{"compound": "SnZn₃Te₄", "space_group": "I4̄2m", "method": "r²SCAN", "calculated lowest direct bandgap [eV]": 1.379}